Computed values

With r2SCAN+rVV10, we obtain for one Ir atom on suspended single-layer 1T-HfSe2 with a closest-spaced pair of V_Se, one per face (at the transition state for passing through) an absolute out-of-plane displacement from the sheet mid-plane of 0.25 Å, a Bader charge of Ir of -1.23 e, a shortest Ir–Hf interatomic distance of 2.45 Å and a ΔE_def(sheet) of 0.68 eV. Calculations on one Ar atom on free-standing pristine hexagonal bilayer SiO2 (at the transition state for passing through) with r2SCAN+rVV10 yield a distance from the centre plane of the sheet of 2.09 Å, a Bader charge on Ar of -0.02 e, a minimum Ar(guest)–O(sheet) distance of 2.72 Å, a minimum Ar(guest)–Si(sheet) distance of 3.10 Å, an in-plane dilation Δr of the opening, as the mean displacement of the closest atoms away from the guest of 0.06 Å and a largest sheet-atom displacement of 0.12 Å.